Crystal	Symmetry	Functional	Result
monoclinic K3Ca2RhO6 (potassium calcium rhodium oxide)	C2/m, No. 12	r²SCAN	electrons per atom (filled shells, K 3p) 5.9; band centre from the valence band top (filled shells, K 3p) -13.34 eV; electrons per atom (filled shells, Rh 4d) 6.7; band centre from the valence band top (filled shells, Rh 4d) -4.06 eV; electrons per atom (filled shells, O 2p) 5.1; band centre from the valence band top (filled shells, O 2p) -2.32 eV
orthorhombic Sc2InTe4 (scandium indium telluride)	Cmcm, No. 63	r2SCAN+rVV10	electrons per atom (filled shells, Sc 3d) 1.7; band centre from the Fermi level (filled shells, Sc 3d) -2.52 eV; electrons per atom (filled shells, In 5s) 1.5; band centre from the Fermi level (filled shells, In 5s) -4.24 eV; electrons per atom (filled shells, In 5p) 1.4; electrons per atom (filled shells, Te 5s) 1.7
monoclinic MnAuTe2 (manganese gold telluride)	P21/m, No. 11	r2SCAN+rVV10	electrons per atom (filled shells, Te 5p) 4.5; band centre from the Fermi level (filled shells, Te 5p) -3.07 eV
hexagonal Mn3SbO8	P63mc, No. 186	r2SCAN+U	electrons per atom (filled shells, O 2p) 4.9; band centre from the Fermi level (filled shells, O 2p) -4.56 eV
rhombohedral YNi9Zn2 intermetallic	R-3m, No. 166	r²SCAN	electrons per atom (filled shells, Y 4d) 2.4; band centre from the Fermi level (filled shells, Y 4d) -2.97 eV; electrons per atom (filled shells, Ni 3d) 8.9; band centre from the Fermi level (filled shells, Ni 3d) -2.02 eV; electrons per atom (filled shells, Zn 3d) 10; band centre from the Fermi level (filled shells, Zn 3d) -7.25 eV
Li2TcGaH6	Cm	r²SCAN	electrons per atom (filled shells, H 1s) 1.2; band centre from the valence band top (filled shells, H 1s) -3.82 eV
tetragonal Be2SnGeP4	I-4, No. 82	r²SCAN	electrons per atom (filled shells, Sn 5s) 1.2; band centre from the valence band top (filled shells, Sn 5s) -8.03 eV; electrons per atom (filled shells, Sn 5p) 2.2; electrons per atom (filled shells, Ge 4s) 1.3; band centre from the valence band top (filled shells, Ge 4s) -9.60 eV; electrons per atom (filled shells, Ge 4p) 2.4
monoclinic C14H12FNO2	Pc, No. 7	r2SCAN+rVV10	electrons per atom (filled shells, C 2p) 2.7; band centre from the valence band top (filled shells, C 2p) -5.27 eV; electrons per atom (filled shells, H 1s) 0.7; band centre from the valence band top (filled shells, H 1s) -6.14 eV; electrons per atom (filled shells, O 2p) 4.4; band centre from the valence band top (filled shells, O 2p) -4.89 eV
Sr2CaPd3As4	P-4m2	r²SCAN	electrons per atom (filled shells, Pd 4d) 9.3; band centre from the Fermi level (filled shells, Pd 4d) -3.18 eV; electrons per atom (filled shells, As 4s) 1.7; band centre from the Fermi level (filled shells, As 4s) -10.89 eV; electrons per atom (filled shells, As 4p) 4.0; band centre from the Fermi level (filled shells, As 4p) -2.89 eV
trigonal MnRhIrO6 (manganese rhodium iridium oxide)	P-31c, No. 163	r2SCAN+U	electrons per atom (filled shells, Mn 3d) 4.9; band centre from the Fermi level (filled shells, Mn 3d) -3.74 eV; electrons per atom (filled shells, Rh 4d) 7.0; band centre from the Fermi level (filled shells, Rh 4d) -3.48 eV; electrons per atom (filled shells, Ir 5d) 6.3; band centre from the Fermi level (filled shells, Ir 5d) -4.54 eV
USnS4	C2/m	r2SCAN+rVV10	electrons per atom (filled shells, U 6d) 2.8; electrons per atom (filled shells, U 5f) 2.7; band centre from the valence band top (filled shells, U 5f) -1.65 eV; electrons per atom (filled shells, Sn 5s) 1.8; band centre from the valence band top (filled shells, Sn 5s) -4.94 eV; electrons per atom (filled shells, Sn 5p) 1.6
orthorhombic Ce2ThO6 (cerium thorium oxide)	Immm, No. 71	r²SCAN	electrons per atom (filled shells, Th 5f) 0.6; band centre from the valence band top (filled shells, Th 5f) -1.25 eV; electrons per atom (filled shells, O 2p) 4.6; band centre from the valence band top (filled shells, O 2p) -1.61 eV
orthorhombic La6Ag5Sb (lanthanum silver antimonide)	Immm, No. 71	r²SCAN	electrons per atom (filled shells, La 5d) 2.3; band centre from the Fermi level (filled shells, La 5d) -1.74 eV; electrons per atom (filled shells, La 4f) 0.1; band centre from the Fermi level (filled shells, La 4f) -1.60 eV; electrons per atom (filled shells, Ag 4d) 9.7; band centre from the Fermi level (filled shells, Ag 4d) -5.01 eV
RbHgTlTe	F-43m	r2SCAN+rVV10	electrons per atom (filled shells, Tl 6p) 1.4; electrons per atom (filled shells, Te 5s) 1.8; band centre from the valence band top (filled shells, Te 5s) -9.67 eV; electrons per atom (filled shells, Te 5p) 4.8; band centre from the valence band top (filled shells, Te 5p) -1.04 eV
Ag3ScF6	P6322	r²SCAN	electrons per atom (filled shells, Ag 4d) 9.9; band centre from the valence band top (filled shells, Ag 4d) -0.70 eV; electrons per atom (filled shells, Sc 3d) 1.0; band centre from the valence band top (filled shells, Sc 3d) -4.21 eV; electrons per atom (filled shells, F 2p) 5.7; band centre from the valence band top (filled shells, F 2p) -3.61 eV
rhombohedral Cs2RbSnF6 (cesium rubidium tin fluoride)	R-3m, No. 166	r²SCAN	electrons per atom (filled shells, Sn 5p) 0.7; band centre from the valence band top (filled shells, Sn 5p) -5.44 eV; electrons per atom (filled shells, F 2p) 5.7; band centre from the valence band top (filled shells, F 2p) -4.32 eV
orthorhombic Hf3Ti3In2 intermetallic	Immm, No. 71	r²SCAN	electrons per atom (filled shells, In 5p) 2.4; band centre from the Fermi level (filled shells, In 5p) -3.09 eV
TiRhPt3	C2/m	r²SCAN	electrons per atom (filled shells, Ti 3d) 2.7; band centre from the Fermi level (filled shells, Ti 3d) -2.70 eV; electrons per atom (filled shells, Rh 4d) 8.3; band centre from the Fermi level (filled shells, Rh 4d) -2.73 eV; electrons per atom (filled shells, Pt 5d) 8.9; band centre from the Fermi level (filled shells, Pt 5d) -3.75 eV
tetragonal Ba2SrAg3 intermetallic	P4/mmm, No. 123	r²SCAN	electrons per atom (filled shells, Ba 5p) 6.0; band centre from the Fermi level (filled shells, Ba 5p) -14.39 eV; electrons per atom (filled shells, Ag 4d) 9.9; band centre from the Fermi level (filled shells, Ag 4d) -4.89 eV
tetragonal Zr4FePd intermetallic	P4/mcc, No. 124	r²SCAN	electrons per atom (filled shells, Zr 4d) 3.1; band centre from the Fermi level (filled shells, Zr 4d) -1.46 eV; electrons per atom (filled shells, Fe 3d) 6.8; band centre from the Fermi level (filled shells, Fe 3d) -2.27 eV; electrons per atom (filled shells, Pd 4d) 9.2; band centre from the Fermi level (filled shells, Pd 4d) -3.89 eV
CsK2WF6	P21/c	r2SCAN+U	electrons per atom (filled shells, Cs 5p) 5.9; band centre from the valence band top (filled shells, Cs 5p) -8.48 eV; electrons per atom (filled shells, K 3p) 6.0; band centre from the valence band top (filled shells, K 3p) -13.30 eV; electrons per atom (filled shells, W 5d) 3.8; band centre from the valence band top (filled shells, W 5d) -2.45 eV
tetragonal LaRhPtIn2 intermetallic	P4/nmm, No. 129	r²SCAN	electrons per atom (filled shells, La 5d) 1.9; band centre from the Fermi level (filled shells, La 5d) -2.48 eV; electrons per atom (filled shells, La 4f) 0.2; band centre from the Fermi level (filled shells, La 4f) -1.70 eV; electrons per atom (filled shells, Rh 4d) 8.4; band centre from the Fermi level (filled shells, Rh 4d) -2.23 eV
cubic CuZnSb (copper zinc antimonide)	F-43m, No. 216	r²SCAN	electrons per atom (filled shells, Sb 5p) 4.1; band centre from the Fermi level (filled shells, Sb 5p) -3.65 eV
rhombohedral HgCdS2 (mercury cadmium sulfide)	R3m, No. 160	r2SCAN+rVV10	electrons per atom (filled shells, Hg 5d) 10; band centre from the valence band top (filled shells, Hg 5d) -6.29 eV; electrons per atom (filled shells, Cd 4d) 10; band centre from the valence band top (filled shells, Cd 4d) -7.90 eV; electrons per atom (filled shells, S 3p) 5.1; band centre from the valence band top (filled shells, S 3p) -2.43 eV